1. Mo$_{5}$Ge$_{3}$ (space group I4/mcm), uniaxial [001] strain of +1.5%: r2SCAN meta-GGA lattice parameter along the a axis 9.811 Å, lattice constant c 5.033 Å, mass density 9.565 g/cm3, average nearest-neighbor distance 2.562 Å, min. Ge–1NN distance 2.516 Å, maximum first-shell Ge–neighbour separation r$_{max}$ 2.852 Å [observed: unstrained Mo5Ge3 (W5Si3 type, I4/mcm): a = 9.837, c = 4.973 Å]
2. La2Ir3RhGe4 (space group P-4m2): r2SCAN meta-GGA lattice parameter along the a axis 4.297 Å, lattice constant c 10.13 Å, mass density 11.07 g/cm3, average nearest-neighbor distance 2.645 Å, min. Ir–1NN distance 2.474 Å, maximum first-shell Ir–neighbour separation r$_{max}$ 2.511 Å
3. WRu$_{2}$Ni$_{3}$Al$_{4}$ (space group P4mm): r2SCAN meta-GGA lattice parameter along the a axis 2.930 Å, lattice constant c 14.79 Å, mass density 8.761 g/cm3, average nearest-neighbor distance 2.521 Å, min. Ni–1NN distance 2.469 Å, maximum first-shell Ni–neighbour separation r$_{max}$ 2.930 Å
4. MgZnSSe (space group R3m): DFT (PBEsol) lattice parameter along the a axis 3.996 Å, lattice constant c 19.54 Å, mass density 3.700 g/cm3, average nearest-neighbor distance 2.384 Å
5. VFe$_{6}$Ni$_{7}$ (space group P4/mmm), at p = 1.5 GPa: r2SCAN meta-GGA lattice parameter along the a axis 2.504 Å, lattice constant c 24.87 Å, mass density 8.484 g/cm3, average nearest-neighbor distance 2.499 Å, average of the 12 shortest interatomic distances from the V site 2.537 Å
6. BaBF5 (space group Pmn21), +1.5% biaxial strain in the (001) plane: HSE06 hybrid DFT lattice parameter along the a axis 5.082 Å, length of lattice vector b 8.720 Å, lattice constant c 4.470 Å, mass density 4.076 g/cm3, average nearest-neighbor distance 1.766 Å, min. B–1NN distance 1.376 Å
7. Fe3Ni (space group P2/m): DFT (PBEsol) lattice parameter along the a axis 2.432 Å, length of lattice vector b 3.989 Å, lattice constant c 4.658 Å, mass density 8.437 g/cm3, average nearest-neighbor distance 2.428 Å, conventional unit-cell parameter β 99.87 °
8. CsReCl6 (space group R-3m): r2SCAN meta-GGA lattice parameter along the a axis 6.823 Å, lattice constant c 18.46 Å, mass density 3.559 g/cm3, average nearest-neighbor distance 2.509 Å, min. Cl–1NN distance 2.320 Å, maximum first-shell Cl–neighbour separation r$_{max}$ 2.320 Å